Calculated properties

Calculations on Rh7Ga [Fm-3m] with MS-B86bl (remark: doubtful: it includes the strain energy of another functional's geometry) yield a ΔE_f of -0.18 eV/atom. Calculations on AuInSb2 [Cmmm] with PBEsol yield a ΔE_f of -0.06 eV/atom. With r2SCAN+rVV10, we obtain for GeMgO2 [P6_3mc] a ΔE_f of -1.73 eV/atom. With r²SCAN, we obtain for F6NiSr [R-3] a ΔE_f of -2.71 eV/atom. With r2SCAN+D3(BJ), we obtain for CTa2Te2 [R-3m] a ΔE_f of -0.56 eV/atom. Calculations on Ni2Si3 [I4/mmm] with r2SCAN+rVV10 yield a ΔE_f of -0.11 eV/atom. With PBEsol, we obtain for Ga3InSb4 [Pmm2] a ΔE_f of -0.10 eV/atom. Calculations on BiCu2Hg [Pmmn] with HSE06 yield a ΔE_f of 0.10 eV/atom. With PET-OMat-S (machine-learned potential), we obtain for Al4PtRh2 [Cmmm] a ΔE_f of -0.95 eV/atom. Calculations on BaN2V [P4/nmm] with PBEsol yield a ΔE_f of -1.05 eV/atom. Calculations on Hf2SnO6 [P-31m] with r²SCAN (remark: doubtful: two programs disagree under PBEsol) yield a ΔE_f of -3.00 eV/atom. With RPA@r2SCAN, we obtain for YScIrNi [F-43m] a ΔE_f of -0.70 eV/atom. Calculations on AgAl2Ni [Fm-3m] with r²SCAN yield a ΔE_f of -0.25 eV/atom. Calculations on CaN4Si2Zn [I-4] with vdW-DF (remark: doubtful: it includes the strain energy of another functional's geometry) yield a ΔE_f of -1.11 eV/atom. Calculations on CoPtGeSi [Pmc21] with PBEsol yield a ΔE_f of -0.56 eV/atom. With r²SCAN, we obtain for BiFeO6PbSr [F-43m] (remark: not the ground state; doubtful: the run may have ended in a false, metastable or unconverged electronic or spin state) a ΔE_f of -1.60 eV/atom. With TPSS, we obtain for ZrPtNiZn [I-4m2] (remark: doubtful: it includes the strain energy of another functional's geometry) a ΔE_f of -0.61 eV/atom. With RPA@r2SCAN, we obtain for GeNbRu [P-6m2] a ΔE_f of -0.42 eV/atom. With PBEsol, we obtain for Mo2VZr2 [R-3m] a ΔE_f of 0.08 eV/atom. Calculations on TiRuFeGe [F-43m] with PET-OMat-S (machine-learned potential) yield a ΔE_f of -0.55 eV/atom. With r²SCAN, we obtain for AgS4ScZr [Imma] a ΔE_f of -1.65 eV/atom. With SevenNet-0 (machine-learned potential), we obtain for AgPd [P-6m2] a ΔE_f of -0.04 eV/atom. With HSE06, we obtain for Al2AuNi [P3m1] a ΔE_f of -0.15 eV/atom. Calculations on CaLaMgO6W [Cm] with HSE06 yield a ΔE_f of -2.60 eV/atom.